fluorite CaF₂ (110) on orthorhombic Sb₂S₃ (100) was studied in r²SCAN+rVV10, where its work of separation equals 0.28 J/m², its shortest distance across equals 2.81 Å and its interface dipole equals -0.51 eV.

La0.5Bi0.5ScO3/BaTi0.75Ge0.25O3 on La0.5Bi0.5ScO3(001) was studied in a dielectric-dependent hybrid with spin–orbit coupling, where its hole barrier from the first layer into the second equals 0.732 eV, its calculated first layer's gap equals 3.841 eV and its calculated second layer's gap equals 3.232 eV.

the crystalline Os₃Nb/a-Al₂O₃ interface was studied in DFT-r2SCAN (remark: a learned potential made the glass; this method failed its lab check), where its effective work function equals 4.831 eV.

Pnnm FeAs2(010) on Cmcm CsCuO(110) was studied in r²SCAN+rVV10, where its work of separation equals 0.38 J/m², its shortest distance across equals 3.59 Å and its interface dipole equals 3.06 eV.

the a-Ta₀.₆Dy₀.₄O₂.₁/4H-SiC heterojunction was studied in r²SCAN with hybrid band edges (remark: a learned potential made the glass; this method failed a lab check: barrier for electrons; 4f levels left out), where its electron barrier equals 0.261 eV.

Within r²SCAN with HSE06 band edges, the Ru₃V/a-ZrO₂ interface (remark: a learned potential made the glass; doubtful) is found to have a hole barrier of 3.636 eV.

the zircon-type NbBO₄ (100)/cubic Ge (110) heterojunction was studied in r²SCAN+rVV10 with HSE06 band edges, where its valence offset (film less substrate) equals -3.79 eV and its conduction offset (film less substrate) equals -0.16 eV.

Within r²SCAN+rVV10 with HSE06 band edges, F-43m BP(110) on Cmce BaSiN2(010) is found to have a valence offset (film less substrate) of -0.66 eV and a conduction offset (film less substrate) of -2.85 eV.

Fm-3m BaF2(111) on Pm-3m RuAl(111) was studied in r²SCAN+rVV10 (remark: this method missed its lab check), where its static permittivity of the film's bulk crystal along the normal equals 7.33 and its electronic permittivity of the film's bulk crystal along the normal equals 2.30.

Within DFT-HSE06, the tetragonal CdGeAs₂ (110)/tetragonal AgAlSe₂ (110) heterojunction, fit 3 (remark: this method missed its lab check) is found to have a valence offset (film less substrate) of 1.08 eV and a conduction offset (film less substrate) of -0.78 eV.

Ga_Si substitutional impurity at the TiSi(101)∥Si(001) interface (1.69 × 10¹⁴ atoms per square centimeter) was studied in DFT-r2SCAN (remark: a nearly equal site gives another shift; an idealized interface; this method failed its lab check), where its energy relative to the main interface site (in place of Si, in the interior of Si) equals 0.92 eV, its energy relative to the main interface site (in place of Si, in the seventh atomic layer of Si) equals 0.86 eV, its energy relative to the main interface site (in place of Si, in the third atomic layer of Si) equals 0.54 eV, its energy relative to the main interface site (in place of Si, in the first atomic layer of Si) equals 0.00 eV, its energy relative to the main interface site (in place of Si, in the first atomic layer of TiSi) equals 0.06 eV and its energy relative to the main interface site (in place of Si, in the interior of TiSi) equals 0.69 eV.

O-terminated diamond (111) contacted by PtTe₂ was studied in r²SCAN with HSE06 band edges (remark: this method failed its lab check), where its electron barrier equals 3.95 eV and its hole barrier equals 1.35 eV.